- individual manganese atom adsorbed on the (110) surface of copper under an equibiaxial compressive strain of 1.5%: transition-state theory on PBEsol with r2SCAN+rVV10's prefactor (remark: not checked against measurements) k_hop per path along the easiest direction (T = 25 °C) 2.2e+09 s⁻¹, k_hop per path along the easiest direction (T = 100 °C) 8.5e+09 s⁻¹, k_hop per path along the easiest direction (T = 250 °C) 4e+10 s⁻¹, k_hop per path along the easiest direction (T = 400 °C) 9.6e+10 s⁻¹
- gaseous MnCp(CO)(N2), name: carbonyl(cyclopentadienyl)(dinitrogen)manganese: ωB97M-V without VV10//ωB97X-D3(BJ) (remark: a ground state's spin is unsure) total dipole moment 1.92 D
- reduced-density amorphous InGaZnO₄ (ρ = 5.53 g cm⁻³), O atom (neighbours Zn at 1.83 Å (which has 3 O), Ga at 1.84 Å (4 O), In at 2.15 Å (6 O); 3.07 Å from the defect) at an O vacancy (charge +2; the missing O was bonded to 1 Ga and 3 Zn; nearest metals Ga at 2.3 Å, Zn at 2.6 Å, Zn at 3.1 Å, Zn at 3.5 Å and Ga at 3.6 Å): LAK with a full core hole on r2SCAN geometries (remark: such values missed their lab check; a learned potential made the glass) oxygen K-edge absorption threshold shift ΔE relative to the same atom in the absence of the defect -1.04 eV, O K-edge XAS spectral centroid relative to that of the same atom in the absence of the defect -0.27 eV
- amorphous Si₂N₂O terminated with 1.7 NH₂, 3.4 OH and 3.4 NH groups per nm², etch step (*NH)2(*O)Si(OH) + HF(g) + NH3(g) → (*NH)2(*O)SiF + H2O(g) + NH3(g) (HF replacing OH, with NH3 as the proton's relay), reacting Si: initial d(Si-O) = 1.62, 1.66 Å, d(Si-N) = 1.70, 1.73 Å, 1.62 Å bond broken, 1.18 nm² supercell: r2SCAN+rVV10 (remark: this method missed its lab check on barriers; a higher saddle may lie on the way; a proton is already shared or passed in the adsorbed state; its edge-sharing tetrahedra may be unusually reactive; one patch of a glass that a learned potential made; one site of one small amorphous model; the saddle covers only a later part of the step; the surface is metastable, as it has a lower form) E(TS) − E(adsorbed reactants) 1.41 eV, overall energy barrier (largest increase from any state to a subsequent one, including desorption) 1.58 eV
- wurtzite GaN, substitutional Pt on the Ga site (PtGa), q = -1, 2 unpaired spins: r2SCAN + T-matrix (remark: not checked against measurements; the defect's scattering is probably a little low; a charged defect's resonance can depend on the cell's size; leaves out scattering by the defect's spin or reorientation) frequency of the lowest phonon-scattering resonance, sharp or broad, determined from scattering phase shifts 1.5 THz
- Mo₃Si (Pm3̄n), Zn diffusion via vacancies, occupying the Mo lattice site, associated with a missing Mo atom: RPBE on r2SCAN geometries (remark: not checked against measurements; an upper bound; activation energies built on it missed their lab check) migration barrier in all three dimensions 2.38 eV, maximum saddle-point energy of the dopant-moving jumps, with the lowest dopant–vacancy pair as zero 1.04 eV
- the reaction WCl5(g) + 9/2 SiH3N(CH3)2(g) → WSi2(s) + 9/2 HN(CH3)2(g) + 5/2 SiCl2(g) + 9/2 H2(g): CCSD(T) with measured sublimation enthalpies and rev-vdW-DF2's formation energy of the solid reaction enthalpy at 298 K -0.14 eV
- Ni(dmap)2 adsorbed on Al/Ni-terminated NiAl(110) precovered with 12.2 Al per nm², 1.64 nm² cell, dmap: 1-dimethylamino-2-propoxide: rev-vdW-DF2 (remark: this method missed its lab check on clean surfaces) energy of adsorption (negative = exothermic) -2.31 eV, adsorption energy penalty vs. the clean surface (positive = weaker binding) -0.28 eV
- glassy GeSe₂, reaction Se-Se + H2S → Se-SH + H-Se of one molecule with one Se-Se bond, at one 2.34 Å bond picked for a low transition state and for a low product, with the attacked Se bonded to 1 Se and 1 Ge, and the leaving Se to 1 Se and 1 Ge at an angle of 101° to the bond: r2SCAN on r2SCAN+rVV10 geometries (remark: barely checked against measurements; a learned potential made the glass; other bonds change too; probably about 0.2 eV too low, to judge by coupled cluster on molecules; a higher saddle may lie on the way; counted from a lower form of the glass) energy of the activated complex relative to the free gas and the bare glass 1.01 eV
- zinc blende BN, vacancy–H defect pair (V_{B}–Hᵢ), charge -1, spin 1/2, about Cs symmetry, nucleus: N with 3 B at 1.52 to 1.53 Å, with the most spin: HSE06 PAW-sphere p spin population of the atom 0.459 electrons
- CH₃OH* + Br* -> CH₃O* + HBr* on W (110): rev-vdW-DF2 (remark: this method missed its lab check) ΔE‡ from the separately adsorbed reactants 1.30 eV
- dissociation of adsorbed CH₃CHNCH₃ into CH₃CNCH₃* and H* on Al-terminated Ni₂Al₃(101̄1): r2SCAN+rVV10//rev-vdW-DF2 (remark: not checked against measurements) ΔE_r (each adsorbed species calculated separately) -0.04 eV
- the aqueous equilibrium [Co(H3SiO4)(H2O)5]²⁺ ⇌ [Co(H3SiO4)(OH)(H2O)4]⁺ + H⁺, ligand, in any protonation state: silicate: r2SCAN-D4/SMD//B3LYP-D4 with 12 explicit outer waters (remark: the same calculation in ωB97M-V/SMD missed its lab check; the method's mean absolute error on like measurements is 2.6 log units) −log₁₀ K_a (T = 25 °C) 3.0
- N substituting for O near the a-Al₂O₃/a-In₃GaZn₂O₈ interface, z = 0.2 Å into a-Al₂O₃ (z = 0 at interface 1), bonding neighbors: 3 Al: HISS (remark: one site in one model; the same calculation in HSE06 missed its lab check) thermodynamic charge-state transition energy (+1/-1) measured from the valence band top of amorphous In₃GaZn₂O₈ 2.01 eV
- first-order saddle point for MoOF₄ + CH₃CH(CH₃)OH -> MoO(CH₃CH(CH₃)O)F₃ + HF in the gas phase (protolysis step), on the S = 0 spin surface: ωB97X-D3(BJ) absolute frequency of the imaginary mode 700 cm⁻¹, q_Hirshfeld (first reactant fragment) -0.13 e
- adsorbed N on the H-saturated Ge(110) surface, one H per surface Ge atom, 0.74/nm² coverage: ωB97M-V//r2SCAN+rVV10 (remark: not checked against measurements; at best metastable, as a reacted form is lower in r2SCAN+rVV10; a bond of the surface opens) adsorption energy, defined as E(adsorbate/surface) − E(surface) − E(free adsorbate) -2.89 eV, adsorption energy per half N₂ molecule consumed, free N₂ as reference 2.12 eV
- Mg-doped wurtzite AlN with 12.5% cation substitution and compensating N vacancies on 4.17% of N sites, zero stress, single Al₄₂Mg₆N₄₆ SQS, homogeneous polarization switching via the nonpolar h-BN-like phase: r2SCAN+rVV10 (remark: this method missed its lab check; real films switch at far lower fields) ideal coercive field from the steepest point of the switching energy profile, forward 22.8 MV/cm, homogeneous-switching coercive field from the path's steepest slope, backward 22.7 MV/cm
- θ-TaN(0001), with a full layer of NH in the places of the next N, surface N atom (bonded to H and 3 Ta, and to Ta of the adsorbate; 0.1 Å above the adsorbate-free surface's top heavy atom; one of 2 alike) beside the adsorbed product of the step N-TaCl4* + H → N-TaCl3* + HCl (earlier: TaCl5 binds at N-H and loses Cl as HCl), adsorption density 1.12 nm⁻²: PBEsol ΔSCF on r2SCAN+rVV10 geometries (remark: its lab check passed, but had no case like this; an idealized termination; the program warned about the relaxation's electronic state; the slab is probably too thin, so it may be 0.4 eV off; the product may have lower forms) BE(N 1s) relative to the Fermi edge with single-line experimental calibration 397.68 eV, ΔE_B(N 1s) relative to the substrate line -0.54 eV
- gaseous SnEt2, name: diethyltin: G0W0@ωB97X-D3(BJ)//ωB97X-D3(BJ) (remark: not checked against measurements) electron binding energy of occupied level 8, numbered downward from the highest with degenerate levels taken together 14.4 eV, electron binding energy of occupied level 9, numbered downward from the highest with degenerate levels taken together 15.0 eV, electron binding energy of occupied level 10, numbered downward from the highest with degenerate levels taken together 15.0 eV, electron binding energy of occupied level 11, numbered downward from the highest with degenerate levels taken together 19.6 eV, electron binding energy of occupied level 12, numbered downward from the highest with degenerate levels taken together 20.2 eV, electron binding energy of occupied level 13, numbered downward from the highest with degenerate levels taken together 23.7 eV
- Zn₂SnO₄ (P₄₁₂₂) with H replacing 6.25% of the O atoms, i.e. 3.1×10²¹ H atoms per cm³, neutral dopants in a periodic cell, adjacent to 3 Zn and 1 Sn, pure-host r2SCAN lattice, point group 1 at the site, spin-orbit coupling excluded: TASK on r2SCAN geometries (remark: not checked against measurements; its carriers are neither clearly free nor bound) ΔE on doping of the lowest split VBM level -0.138 eV, spectral weight of the lowest VBM-derived level 23 %, doping-induced shift of the second-lowest sublevel of the split valence band edge 0.015 eV, second-lowest-sublevel spectral weight of the split valence band edge E_v 51 %
- monoclinic HfO₂ (P2₁/c), F–Sr defect pair (FO–SrHf), charge -1, on the O site with 3 Hf at 2.04 to 2.14 Å, atom: Sr with 6 O at 2.27 to 2.44 Å and 1 F at 2.30 Å, part of the defect: r2SCAN ΔSCF (remark: such values missed their lab check, which had only other elements) Sr 3d XPS chemical shift vs. Sr on the Hf site (q = -2) 0.53 eV, Sr 3d initial-state CLS vs. Sr_Hf (q = -2) 0.48 eV, Sr 3d XPS shift due to final-state effects (referenced to strontium substituting for hafnium in the -2 charge state) 0.05 eV
- 4H-SiC, substitutional H on the C site (HC), 4H structure, H off-center at the quasicubic C site, 1×10²⁰ defects per cm³ in the -1 charge state, ignoring scattering by free carriers, averaged over crystal directions: HSE06 (partly with r2SCAN force constants) + T-matrix and Boltzmann transport (remark: the same calculation in r2SCAN missed its lab check on dopants that give free carriers; the defect's scattering is probably a little low; from a small supercell, whose images affect the defect strongly; rough, as an atom is too loosely held to be harmonic) κ_L (300 K, boundary MFP 20 nm) 23.5 W m-1 K-1, κ_L (300 K, boundary MFP 100 nm) 44.7 W m-1 K-1, κ_L (300 K, boundary MFP 1000 nm) 61.9 W m-1 K-1
- cubic In₂O₃, Mg–F defect pair (Mg_{In}–Fᵢ), charge -1, spin 1/2, on the In site with 6 O at a mean 2.18 Å, about C1 symmetry, nucleus: Mg with 6 O at 2.01 to 2.20 Å, part of the defect, 2.01 Å from the atom with the most spin: HSE06 (remark: a lower, rearranged state exists; the isotropic part lacks core polarization) smallest-magnitude principal value of the ²⁵Mg hyperfine tensor 2.59 MHz, intermediate-magnitude principal value of the ²⁵Mg hyperfine tensor 3.66 MHz, ²⁵Mg HFC principal component A_ii (largest in magnitude) 3.71 MHz
- gaseous ZnEt(nPr), name: ethyl(propyl)zinc: binary-encounter-Bethe (BEB) theory on Hartree-Fock orbitals with an ωB97M-V threshold (remark: this method missed its lab check) maximum total electron-impact ionization cross section 16.8 Å²